Relaxed structures from a DFT study of interstitial H in amorphous In2O3 (in cells of 150 atoms)

They can include metastable forms and reference structures, such as a clean host or a free molecule. Learned potentials proposed many of the starting structures, and made any amorphous part.

A periodic cell (1 H, 60 In and 90 O atoms, charge +1), relaxed in r2SCAN:
151
Lattice="12.608 0 0 0 12.608 0 0 0 12.608" pbc="T T T"
In 7.507 9.305 0.148
O 2.335 3.115 0.445
O 4.138 11.272 0.416
O 9.478 0.174 0.522
O 11.57 7.415 0.466
In 12.043 5.365 0.618
In 11.076 1.552 0.818
O 6.751 0.87 0.88
O 4.165 5.433 0.991
O 2.847 8.167 1.026
In 6.052 6.44 1.095
O 8.31 6.741 1.063
In 10.616 11.027 1.259
O 12.085 3.286 1.477
O 9.076 9.534 1.505
O 12.164 12.501 1.463
In 4.643 3.299 1.599
In 8.615 4.653 1.599
In 4.499 9.45 1.637
O 6.511 10.304 1.707
In 0.955 8.956 1.81
O 1.814 10.88 1.848
O 9.448 2.672 1.861
O 1.247 5.612 1.909
In 10.116 7.731 2.022
In 5.372 12.29 1.958
O 6.526 4.49 2.152
In 8.333 0.946 2.319
In 1.443 3.444 2.315
O 11.036 5.762 2.502
O 4.47 1.498 2.64
In 3.188 6.476 2.578
O 5.183 7.638 2.643
O 11.634 9.277 2.577
O 9.612 11.87 3.101
In 0.921 12.177 3.106
In 10.83 3.686 3.248
O 3.277 4.051 3.216
In 8.007 10.411 3.207
O 4.332 10.89 3.167
O 1.412 1.588 3.415
O 1.597 7.821 3.517
O 6.99 12.42 3.48
O 8.94 4.775 3.724
In 0.229 6.153 3.727
O 9.412 8.137 3.977
O 0.112 4.043 4.093
In 6.833 4.364 4.325
In 3.421 1.477 4.439
O 7.78 2.453 4.374
O 10.861 1.926 4.46
O 12.243 11.19 4.475
O 3.937 6.479 4.687
In 5.671 7.937 4.696
O 6.855 9.759 4.749
In 11.338 9.117 4.753
O 2.268 12.11 4.903
In 10.524 12.294 5.036
O 7.054 6.344 5.097
In 9.416 6.367 5.111
In 0.367 2.24 5.221
O 11.535 6.955 5.181
In 4.102 11.044 5.179
In 6.813 0.843 5.275
O 5.234 3.454 5.312
In 3.343 4.566 5.334
O 4.005 8.998 5.546
O 4.835 0.387 5.593
O 1.5 5.844 5.58
In 2.276 7.828 5.583
O 9.897 10.335 5.716
O 2.418 2.653 5.849
In 9.348 2.653 5.756
O 8.837 0.476 5.996
O 10.301 4.587 6.136
O 0.626 9.174 6.173
O 12.277 0.58 6.35
In 0.831 11.387 6.261
In 7.968 9.908 6.509
In 12.395 5.371 6.71
O 6.363 8.41 6.903
O 0.071 3.295 7.026
O 7.428 4.422 7.082
In 6.907 6.457 7.296
O 6.652 1.434 7.375
In 5.677 3.336 7.431
O 9.028 6.685 7.362
O 4.08 11.016 7.355
O 3.791 4.416 7.473
O 2.743 7.92 7.842
In 4.559 9.069 7.776
O 7.068 11.402 7.8
O 9.526 2.437 7.865
In 5.137 0.054 7.978
O 12.007 6.989 8.012
In 8.563 0.448 8.135
In 11.617 1.84 8.147
In 2.119 3.074 8.086
In 9.35 4.611 8.108
O 1.208 10.965 8.232
O 8.851 9.435 8.343
In 0.76 8.839 8.359
O 10.674 0.037 8.482
O 3.344 1.2 8.539
O 1.374 5.139 8.494
In 10.217 7.963 8.582
In 3.265 6.032 8.74
O 5.383 6.552 8.751
O 0.773 1.792 9.263
O 11.127 4.169 9.308
O 11.547 9.491 9.332
In 1.812 12.5 9.425
O 5.553 3.094 9.453
In 7.504 10.238 9.646
O 5.454 9.383 9.698
In 12.477 5.804 9.834
O 8.467 4.812 10.015
In 10.782 11.346 10.048
O 8.677 12.078 10.038
O 5.365 0.136 10.148
O 2.759 3.484 10.277
O 0.867 7.721 10.262
O 10.585 6.987 10.439
In 4.186 1.877 10.564
In 5.742 7.41 10.639
O 3.544 6.627 10.827
O 2.836 10.325 10.766
In 10.007 3.37 10.901
In 6.738 3.782 10.94
O 7.845 8.234 10.902
O 0.099 12.025 10.879
H 12.41 0.313 11.13
In 4.819 10.965 11.085
O 8.24 2.324 11.24
In 1.067 2.611 11.324
O 2.412 0.679 11.353
In 11.734 8.651 11.385
O 11.607 2.047 11.475
In 8.815 6.402 11.457
In 2.417 8.363 11.524
O 0.639 4.85 11.573
O 6.912 10.919 11.571
O 6.638 5.74 11.742
In 7.8 0.313 11.769
O 10.483 10.286 11.85
In 3.081 4.793 11.918
O 5.008 3.171 12.125
O 0.785 9.532 12.384
In 1.899 11.451 12.437
O 9.934 4.791 12.494
O 5.581 8.273 12.585

A periodic cell (1 H, 60 In and 90 O atoms, charge +1), relaxed in HSE06:
151
Lattice="12.608 0 0 0 12.608 0 0 0 12.608" pbc="T T T"
In 7.521 9.312 0.123
O 2.269 3.163 0.4
O 11.459 7.377 0.422
O 4.174 11.252 0.396
O 9.494 0.171 0.512
In 12.024 5.364 0.637
O 6.777 0.839 0.849
In 11.086 1.557 0.841
O 4.189 5.403 1.093
In 6.074 6.431 1.11
O 8.299 6.701 1.081
O 2.862 8.195 1.056
In 10.615 11.019 1.262
O 12.082 3.291 1.505
O 9.073 9.52 1.496
O 12.104 12.51 1.534
In 8.618 4.627 1.626
In 4.551 9.452 1.611
In 4.719 3.283 1.664
O 6.54 10.328 1.669
In 0.977 9.033 1.846
O 1.798 10.949 1.811
O 9.452 2.648 1.895
In 5.39 12.275 1.936
O 1.289 5.606 1.96
In 10.111 7.721 2.024
O 6.547 4.465 2.185
In 8.346 0.913 2.279
In 1.452 3.441 2.306
O 11.067 5.764 2.514
In 3.176 6.583 2.546
O 4.503 1.453 2.587
O 5.224 7.662 2.633
O 11.637 9.273 2.565
O 4.372 10.861 3.149
O 9.598 11.851 3.095
In 0.904 12.195 3.117
In 7.995 10.426 3.18
In 10.85 3.688 3.263
O 3.293 3.779 3.295
O 1.399 1.587 3.425
O 1.561 7.861 3.526
O 7.005 12.444 3.469
O 8.964 4.777 3.729
In 0.242 6.152 3.74
O 9.454 8.102 3.98
O 0.121 4.048 4.109
In 3.436 1.596 4.374
O 7.76 2.494 4.448
In 6.845 4.387 4.358
O 10.869 1.931 4.47
O 12.227 11.188 4.48
O 3.9 6.463 4.593
In 5.669 7.946 4.687
In 11.329 9.113 4.743
O 6.914 9.715 4.722
O 2.232 12.083 4.892
In 10.512 12.284 5.024
O 7.046 6.351 5.108
In 9.436 6.358 5.126
In 4.062 11.072 5.139
In 0.38 2.244 5.234
O 11.553 6.95 5.19
In 6.8 0.853 5.267
O 5.234 3.52 5.344
In 3.334 4.586 5.339
O 4.807 0.424 5.512
O 3.99 9 5.515
O 1.508 5.872 5.598
In 2.259 7.855 5.582
O 9.906 10.327 5.722
In 9.364 2.645 5.751
O 2.416 2.673 5.869
O 8.833 0.47 5.981
O 10.282 4.587 6.153
O 0.625 9.186 6.2
In 0.815 11.395 6.263
O 12.277 0.591 6.356
In 7.973 9.908 6.492
In 12.393 5.385 6.707
O 6.334 8.414 6.871
O 0.063 3.316 7.022
O 7.384 4.463 7.161
In 6.904 6.489 7.308
O 4.13 11.021 7.295
O 6.614 1.433 7.36
O 9.024 6.679 7.361
In 5.66 3.349 7.45
O 3.784 4.448 7.486
O 9.499 2.431 7.842
O 2.75 7.937 7.849
In 4.557 9.081 7.76
O 7.101 11.411 7.772
In 5.112 0.071 7.952
O 11.996 6.991 8.011
In 8.575 0.443 8.113
In 11.601 1.884 8.146
In 2.116 3.105 8.078
In 9.319 4.604 8.117
O 1.229 10.995 8.236
O 8.803 9.378 8.328
In 0.759 8.861 8.373
O 10.684 0.084 8.523
O 3.32 1.223 8.514
O 1.369 5.151 8.514
In 10.211 7.961 8.579
In 3.252 6.053 8.758
O 5.375 6.578 8.765
O 0.753 1.853 9.274
O 11.087 4.145 9.294
O 11.535 9.497 9.331
In 1.762 12.575 9.4
O 5.541 3.073 9.476
In 7.501 10.258 9.609
O 5.481 9.382 9.671
In 12.437 5.812 9.816
O 8.468 4.809 10.041
O 8.687 12.07 10.016
O 5.315 0.102 10.102
In 10.804 11.36 10.054
O 2.765 3.482 10.284
O 0.856 7.724 10.257
O 10.564 6.991 10.42
In 4.161 1.844 10.542
In 5.767 7.412 10.641
O 2.883 10.207 10.815
In 10.01 3.372 10.92
In 6.75 3.769 10.929
O 3.547 6.574 10.865
O 7.851 8.203 10.926
O 0.112 12.035 10.88
In 4.829 10.941 11.062
H 12.434 0.312 11.164
O 8.241 2.315 11.225
O 2.45 0.624 11.312
In 1.016 2.723 11.306
In 11.727 8.643 11.39
O 11.597 2.049 11.504
O 0.457 4.833 11.543
In 8.825 6.386 11.481
O 6.928 10.914 11.535
In 2.401 8.292 11.553
In 7.842 0.3 11.755
O 6.603 5.714 11.75
In 3.306 4.694 11.924
O 10.52 10.303 11.851
O 4.988 3.18 12.148
O 0.789 9.48 12.408
In 1.959 11.408 12.391
O 9.896 4.762 12.519
O 5.606 8.256 12.586

A periodic cell (1 H, 60 In and 90 O atoms, charge -1), relaxed in r2SCAN:
151
Lattice="12.608 0 0 0 12.608 0 0 0 12.608" pbc="T T T"
O 5.625 8.273 0.051
O 10.94 7.27 0.217
In 7.532 9.345 0.213
O 9.379 0.27 0.451
O 4.229 11.196 0.508
In 11.915 5.374 0.606
In 11.083 1.602 0.672
O 2.557 3.209 0.68
O 6.675 0.866 0.887
O 4.208 5.474 1.045
O 2.916 8.133 1.141
In 10.469 11.192 1.133
In 6.061 6.448 1.161
O 8.221 6.724 1.205
O 12.055 3.302 1.46
O 9.194 9.56 1.541
O 11.979 12.559 1.582
In 4.573 3.298 1.659
In 8.539 4.612 1.65
In 4.568 9.42 1.671
O 6.591 10.246 1.82
O 1.726 10.955 1.751
O 9.426 2.66 1.871
O 1.12 5.72 1.867
In 1.12 8.979 1.998
In 5.342 12.285 2.014
In 10.031 7.671 2.097
O 6.472 4.433 2.225
In 8.291 0.948 2.273
In 1.391 3.547 2.358
O 10.934 5.709 2.481
O 4.461 1.514 2.742
In 3.236 6.435 2.675
O 5.195 7.617 2.746
O 11.914 8.435 2.868
O 9.586 11.872 3.098
In 0.892 12.258 3.057
In 10.808 3.674 3.246
O 4.332 10.849 3.218
O 3.206 4.247 3.294
In 8.066 10.374 3.295
O 1.407 1.645 3.439
O 6.992 12.431 3.488
O 1.824 7.775 3.624
In 0.149 6.312 3.67
O 8.891 4.754 3.761
O 9.329 8.186 4.035
O 0.068 4.107 4.121
O 12.254 11.027 4.303
In 6.79 4.347 4.386
In 3.403 1.453 4.524
O 10.853 1.934 4.456
O 7.764 2.46 4.462
In 5.669 7.962 4.781
O 6.837 9.827 4.825
O 4.032 6.481 4.922
In 11.343 9.022 4.851
O 2.284 12.092 4.862
In 10.583 12.258 4.991
O 7.052 6.34 5.133
In 9.329 6.347 5.126
In 0.323 2.239 5.248
O 11.439 6.852 5.238
In 4.131 11.043 5.236
In 6.847 0.804 5.305
O 5.171 3.417 5.334
In 3.297 4.58 5.41
O 4.859 0.373 5.637
O 1.47 5.845 5.607
In 2.329 7.779 5.689
O 4.001 9.029 5.651
In 9.369 2.599 5.793
O 9.943 10.32 5.763
O 2.378 2.646 5.9
O 8.888 0.429 6.009
O 12.277 0.445 6.163
O 10.237 4.542 6.164
O 0.6 9.109 6.188
In 0.824 11.299 6.166
In 7.985 9.912 6.556
In 12.337 5.335 6.651
O 6.361 8.423 6.926
O 0.02 3.262 7.057
O 7.34 4.46 7.136
In 6.872 6.482 7.343
O 9.009 6.697 7.334
O 6.696 1.452 7.385
In 5.637 3.297 7.435
O 4.165 11.029 7.436
O 3.781 4.426 7.522
O 7.152 11.425 7.833
O 9.441 2.448 7.918
O 2.748 7.923 7.921
In 4.581 9.071 7.875
In 5.236 0.055 8.026
O 12.064 6.976 7.974
In 2.147 3.053 8.144
In 9.279 4.643 8.1
O 1.324 10.928 8.126
In 8.656 0.421 8.164
In 11.547 2.071 8.43
In 0.795 8.854 8.425
O 8.799 9.349 8.371
O 10.805 0.144 8.508
O 3.432 1.229 8.509
In 10.273 7.981 8.498
O 1.397 5.079 8.562
In 3.261 6.031 8.796
O 5.355 6.662 8.807
O 0.817 1.786 9.294
O 11.068 4.149 9.261
O 11.563 9.518 9.327
In 1.821 12.488 9.37
O 5.446 3.214 9.462
O 5.532 9.456 9.747
In 7.587 10.286 9.726
In 12.447 5.774 9.808
O 8.431 4.917 10.012
In 11.041 11.51 10.122
O 8.786 12.085 10.069
O 5.674 0.208 10.175
O 10.583 6.942 10.287
O 0.838 7.654 10.306
O 2.684 3.326 10.413
In 4.244 1.819 10.56
In 5.79 7.49 10.701
O 0.39 11.848 10.828
In 9.807 3.428 10.871
In 6.669 3.907 10.915
O 3.557 6.5 10.886
O 2.938 9.96 10.924
O 7.918 8.281 11.006
O 3.05 0.088 11.093
In 4.741 11.089 11.108
O 8.052 2.37 11.179
O 11.296 2.081 11.268
In 0.886 2.599 11.383
In 11.678 8.622 11.371
O 0.442 4.752 11.572
In 8.941 6.496 11.572
O 6.915 10.936 11.629
In 7.641 0.371 11.671
In 2.38 8.128 11.68
O 6.651 5.811 11.775
O 10.552 10.359 11.82
In 3.268 4.658 11.939
O 5.015 3.201 12.134
In 1.807 11.268 12.276
O 9.787 4.737 12.525
H 0.884 1.297 12.557
O 0.698 9.231 12.557

A periodic cell (1 H, 60 In and 90 O atoms, charge -1), relaxed in HSE06:
151
Lattice="12.608 0 0 0 12.608 0 0 0 12.608" pbc="T T T"
O 5.639 8.271 0.047
O 10.933 7.267 0.219
In 7.533 9.352 0.2
O 9.39 0.272 0.439
O 4.25 11.198 0.512
In 11.906 5.372 0.617
In 11.095 1.604 0.678
O 2.569 3.24 0.704
O 6.69 0.829 0.871
O 4.221 5.477 1.057
O 2.927 8.14 1.143
In 10.461 11.193 1.119
In 6.066 6.451 1.153
O 8.218 6.708 1.205
O 12.05 3.298 1.476
O 9.191 9.561 1.537
O 11.958 12.556 1.584
In 4.561 3.311 1.68
In 8.539 4.612 1.672
In 4.582 9.423 1.665
O 1.693 10.952 1.73
O 6.597 10.258 1.796
O 9.419 2.652 1.887
O 1.106 5.713 1.869
In 1.129 8.968 1.992
In 5.338 12.297 2.012
In 10.036 7.669 2.096
In 8.298 0.934 2.238
O 6.478 4.432 2.238
In 1.388 3.551 2.364
O 10.937 5.706 2.482
O 4.45 1.522 2.743
In 3.246 6.437 2.679
O 5.207 7.622 2.74
O 11.926 8.435 2.86
In 0.87 12.249 3.046
O 9.578 11.872 3.09
In 10.813 3.674 3.246
O 4.361 10.849 3.214
O 3.196 4.258 3.301
In 8.045 10.411 3.267
O 1.391 1.63 3.439
O 6.998 12.466 3.482
O 1.822 7.757 3.617
In 0.151 6.304 3.665
O 8.904 4.753 3.767
O 9.375 8.143 4.039
O 0.071 4.104 4.12
O 12.247 11.023 4.294
In 6.79 4.367 4.388
In 3.373 1.428 4.513
O 10.853 1.954 4.466
O 7.749 2.501 4.535
In 5.673 7.953 4.776
In 11.345 9.01 4.836
O 6.897 9.78 4.804
O 2.276 12.069 4.85
O 4.028 6.484 4.905
In 10.576 12.247 4.986
In 9.348 6.334 5.138
O 7.06 6.337 5.151
O 11.463 6.838 5.235
In 4.121 11.04 5.223
In 6.842 0.825 5.306
In 0.319 2.241 5.251
O 5.183 3.478 5.364
In 3.301 4.582 5.415
O 4.855 0.371 5.597
O 1.482 5.845 5.629
O 4.003 9.028 5.633
In 2.335 7.777 5.677
In 9.382 2.603 5.798
O 9.956 10.309 5.76
O 2.379 2.643 5.887
O 8.889 0.432 6
O 12.274 0.43 6.125
O 10.228 4.548 6.188
O 0.606 9.111 6.185
In 0.816 11.295 6.155
In 8 9.909 6.547
In 12.341 5.34 6.649
O 6.352 8.429 6.911
O 0.016 3.267 7.055
O 7.317 4.496 7.226
O 9.012 6.695 7.345
O 6.665 1.45 7.379
In 6.879 6.508 7.354
O 4.205 11.024 7.408
In 5.637 3.312 7.45
O 3.767 4.426 7.539
O 7.178 11.431 7.81
O 9.435 2.445 7.909
O 2.752 7.931 7.913
In 4.586 9.069 7.867
In 5.228 0.058 8.023
O 12.049 6.968 7.978
In 8.672 0.42 8.147
In 2.146 3.06 8.15
In 9.265 4.642 8.117
O 1.324 10.942 8.116
In 11.537 2.105 8.446
In 0.789 8.86 8.412
O 8.776 9.323 8.369
O 10.815 0.175 8.536
O 3.414 1.224 8.511
In 10.265 7.976 8.513
O 1.398 5.077 8.588
In 3.252 6.045 8.796
O 5.346 6.694 8.812
O 0.809 1.804 9.292
O 11.047 4.146 9.269
O 11.56 9.514 9.319
In 1.804 12.504 9.372
O 5.444 3.194 9.475
O 5.537 9.462 9.738
In 7.576 10.305 9.696
In 12.439 5.782 9.803
O 8.44 4.912 10.042
O 8.783 12.086 10.046
In 11.056 11.503 10.111
O 5.649 0.188 10.16
O 10.582 6.952 10.297
O 0.837 7.665 10.291
O 2.684 3.315 10.436
In 4.232 1.804 10.556
In 5.811 7.498 10.699
O 0.399 11.835 10.823
In 9.798 3.434 10.896
In 6.666 3.896 10.918
O 3.53 6.476 10.89
O 7.92 8.262 11.024
O 2.961 9.937 10.961
O 3.044 0.069 11.084
In 4.745 11.084 11.115
O 8.048 2.366 11.177
O 11.28 2.095 11.288
In 0.866 2.63 11.37
In 11.682 8.615 11.372
O 0.371 4.748 11.562
In 8.946 6.489 11.587
O 6.932 10.933 11.604
In 7.658 0.365 11.658
In 2.379 8.109 11.681
O 6.621 5.8 11.766
O 10.588 10.366 11.815
In 3.322 4.635 11.941
O 5.019 3.184 12.146
In 1.812 11.242 12.26
O 9.77 4.734 12.546
H 0.879 1.345 12.552
O 0.705 9.195 12.554

A periodic cell (60 In and 90 O atoms), relaxed in r2SCAN:
150
Lattice="12.608 0 0 0 12.608 0 0 0 12.608" pbc="T T T"
O 5.628 8.245 0.032
O 10.929 7.28 0.214
In 7.536 9.328 0.203
O 2.168 3.09 0.371
O 9.367 0.269 0.478
O 4.207 11.166 0.485
In 11.913 5.39 0.606
In 11.013 1.62 0.777
O 6.666 0.89 0.89
O 4.203 5.377 1.049
In 6.064 6.426 1.138
O 2.924 8.095 1.11
In 10.484 11.197 1.142
O 8.228 6.724 1.195
O 12.038 3.31 1.478
O 9.184 9.574 1.548
O 12.031 12.569 1.527
In 4.737 3.272 1.698
In 8.588 4.644 1.665
In 4.566 9.393 1.653
O 6.58 10.248 1.795
O 1.729 10.923 1.762
O 9.413 2.67 1.909
O 1.15 5.686 1.86
In 1.129 8.947 1.975
In 5.342 12.249 1.983
In 10.037 7.693 2.1
O 6.516 4.436 2.236
In 8.266 0.964 2.31
In 1.398 3.504 2.292
O 10.938 5.72 2.48
O 4.435 1.476 2.679
In 3.241 6.41 2.655
O 5.209 7.594 2.71
O 11.915 8.472 2.861
O 9.593 11.89 3.1
In 0.892 12.228 3.057
O 3.231 4.117 3.204
O 4.32 10.828 3.195
In 10.823 3.693 3.278
In 8.056 10.391 3.279
O 1.407 1.621 3.402
O 6.972 12.414 3.486
O 1.825 7.759 3.605
In 0.17 6.296 3.66
O 8.914 4.749 3.787
O 9.351 8.178 4.047
O 0.1 4.1 4.102
O 12.244 11.077 4.348
O 7.761 2.431 4.423
In 6.822 4.348 4.417
In 3.403 1.426 4.482
O 10.863 1.925 4.456
O 4.034 6.427 4.815
In 5.685 7.937 4.752
O 6.841 9.808 4.804
In 11.358 9.03 4.855
O 2.275 12.084 4.86
In 10.569 12.264 5.014
O 7.069 6.34 5.133
In 9.361 6.351 5.142
In 0.345 2.238 5.209
O 11.475 6.851 5.226
In 4.122 11.012 5.212
In 6.833 0.793 5.308
O 5.192 3.403 5.318
In 3.316 4.544 5.361
O 4.846 0.352 5.612
O 1.502 5.828 5.579
O 4.018 8.985 5.616
In 2.333 7.768 5.672
In 9.354 2.602 5.771
O 9.948 10.317 5.775
O 2.402 2.631 5.859
O 8.872 0.428 6.011
O 12.272 0.505 6.247
O 10.269 4.531 6.164
O 0.627 9.136 6.186
In 0.826 11.337 6.198
In 7.977 9.906 6.543
In 12.373 5.345 6.642
O 6.366 8.405 6.911
O 0.072 3.27 7.018
O 7.364 4.436 7.108
In 6.895 6.47 7.343
O 9.027 6.677 7.342
O 6.67 1.44 7.383
In 5.645 3.299 7.443
O 4.146 10.999 7.4
O 3.792 4.416 7.496
O 7.134 11.419 7.823
O 9.459 2.426 7.886
O 12.055 7.006 7.942
O 2.759 7.907 7.901
In 4.59 9.049 7.856
In 5.2 0.035 8.002
In 2.148 3.056 8.097
In 9.307 4.618 8.103
In 8.633 0.417 8.169
O 1.287 10.967 8.167
In 11.582 1.99 8.262
In 0.806 8.875 8.415
O 8.779 9.346 8.364
O 10.778 0.121 8.537
O 3.4 1.214 8.506
O 1.379 5.097 8.512
In 10.27 8.005 8.488
In 3.261 6.01 8.79
O 5.37 6.622 8.798
O 0.793 1.824 9.305
O 11.105 4.092 9.256
O 11.564 9.534 9.336
In 1.786 12.517 9.423
O 5.487 3.174 9.483
O 5.524 9.431 9.739
In 7.569 10.282 9.715
In 12.43 5.82 9.754
O 8.465 4.879 10.019
O 8.764 12.083 10.076
O 5.616 0.176 10.157
In 11.039 11.507 10.151
O 2.725 3.399 10.31
O 10.582 6.95 10.268
O 0.85 7.684 10.266
In 4.219 1.812 10.543
In 5.8 7.459 10.685
In 9.894 3.398 10.871
In 6.714 3.861 10.929
O 3.565 6.482 10.883
O 2.913 9.986 10.887
O 0.358 11.949 10.921
O 7.916 8.256 11.001
In 4.734 11.066 11.093
O 2.971 0.174 11.165
O 8.132 2.346 11.196
In 0.864 2.797 11.274
O 11.466 2.122 11.431
In 11.679 8.619 11.364
O 0.408 4.888 11.531
In 8.956 6.477 11.56
In 2.392 8.126 11.642
O 6.904 10.926 11.627
In 7.651 0.351 11.694
O 6.65 5.764 11.774
O 10.549 10.351 11.837
In 3.281 4.62 11.933
O 4.977 3.16 12.169
In 1.81 11.245 12.293
O 9.814 4.721 12.519
O 0.712 9.22 12.537

A periodic cell (1 H, 60 In and 90 O atoms, charge +1), relaxed in r2SCAN:
151
Lattice="12.608 0 0 0 12.608 0 0 0 12.608" pbc="T T T"
In 7.458 9.279 0.198
O 11.134 7.318 0.296
O 4.147 11.256 0.413
O 2.298 3.093 0.468
O 9.473 0.136 0.631
In 11.958 5.365 0.621
In 11.049 1.557 0.812
O 6.761 0.835 0.895
O 4.112 5.414 0.944
In 6.006 6.414 1.085
O 8.237 6.736 1.127
O 2.874 8.148 1.08
O 12.043 3.304 1.497
O 9.077 9.587 1.492
In 4.584 3.301 1.564
In 8.544 4.631 1.614
In 10.629 11.059 1.554
O 12.103 12.568 1.624
In 4.486 9.443 1.656
O 6.48 10.273 1.742
O 1.761 10.935 1.777
O 9.412 2.671 1.877
O 1.192 5.656 1.869
In 1.021 8.991 1.888
In 5.331 12.31 1.948
In 10.029 7.733 2.056
O 6.467 4.475 2.169
In 1.402 3.471 2.325
In 8.299 0.96 2.371
O 11.015 5.798 2.521
In 3.187 6.442 2.597
O 11.639 9.206 2.587
O 4.444 1.523 2.65
O 5.175 7.615 2.655
In 0.966 12.217 3.125
O 3.233 4.143 3.207
In 7.949 10.416 3.236
O 4.279 10.909 3.156
In 10.799 3.694 3.261
O 9.556 11.855 3.251
O 1.443 1.626 3.436
O 1.608 7.815 3.548
O 6.938 12.419 3.492
O 8.911 4.771 3.728
In 0.21 6.173 3.718
O 9.358 8.187 4.01
O 0.089 4.063 4.098
In 6.794 4.347 4.334
O 7.758 2.437 4.386
In 3.445 1.494 4.475
O 10.847 1.939 4.481
O 12.25 11.168 4.451
O 3.939 6.478 4.731
In 5.654 7.929 4.71
In 11.336 9.112 4.788
O 6.801 9.808 4.794
O 2.289 12.109 4.902
O 7.039 6.332 5.089
In 9.38 6.368 5.105
In 10.559 12.291 5.14
In 0.36 2.247 5.222
O 11.496 6.955 5.171
In 4.135 11.038 5.183
In 6.818 0.817 5.31
O 5.194 3.42 5.31
In 3.318 4.571 5.353
O 3.992 9.005 5.545
O 4.837 0.38 5.621
O 1.48 5.851 5.573
In 2.281 7.821 5.611
In 9.326 2.647 5.766
O 9.95 10.32 5.833
O 2.411 2.659 5.869
O 8.829 0.467 6.032
O 10.283 4.579 6.136
O 0.622 9.162 6.181
In 0.85 11.374 6.244
O 12.298 0.569 6.326
In 7.965 9.913 6.526
In 12.368 5.374 6.677
O 6.344 8.393 6.879
O 0.073 3.313 7.012
O 7.394 4.418 7.074
In 6.892 6.453 7.29
O 9.017 6.662 7.333
O 6.642 1.422 7.403
In 5.658 3.319 7.439
O 4.112 10.998 7.364
O 3.791 4.418 7.484
In 4.575 9.055 7.804
O 9.467 2.454 7.878
O 2.754 7.918 7.855
O 7.12 11.408 7.867
In 5.125 0.049 8.01
O 12.035 7.007 7.977
In 2.127 3.063 8.115
In 9.314 4.617 8.111
In 8.566 0.449 8.187
In 11.585 1.965 8.182
O 1.187 10.955 8.219
O 8.773 9.31 8.334
O 10.696 0.115 8.408
In 0.768 8.844 8.374
O 1.384 5.128 8.488
In 10.234 7.951 8.522
O 3.324 1.186 8.553
In 3.27 6.028 8.751
O 5.385 6.563 8.759
O 0.749 1.792 9.259
O 11.124 4.118 9.271
O 11.499 9.498 9.4
O 5.526 3.114 9.463
In 1.752 12.5 9.451
O 5.521 9.365 9.709
In 7.578 10.23 9.688
In 12.477 5.764 9.799
O 8.475 4.812 10.037
In 11.017 11.495 9.98
O 8.853 12 10.107
O 5.375 0.115 10.153
O 0.879 7.694 10.237
O 2.712 3.457 10.323
O 10.592 6.917 10.328
In 4.192 1.872 10.589
In 5.778 7.391 10.644
O 3.537 6.596 10.833
O 2.89 10.218 10.796
In 9.973 3.372 10.893
O 0.271 11.878 10.92
In 6.733 3.766 10.953
O 7.92 8.249 10.981
In 4.848 10.941 11.09
O 8.231 2.263 11.171
In 1.053 2.454 11.345
In 11.759 8.541 11.35
O 2.479 0.687 11.357
O 11.561 2.119 11.498
In 8.887 6.419 11.518
O 0.611 4.903 11.599
In 2.443 8.297 11.557
O 6.952 10.918 11.593
O 6.66 5.736 11.748
In 7.863 0.279 11.81
In 2.882 4.827 11.934
O 10.952 10.496 12.047
H 11.855 10.9 11.999
O 5.072 3.08 12.149
In 1.891 11.412 12.35
O 0.782 9.33 12.441
O 9.865 4.745 12.523
O 5.554 8.258 12.575
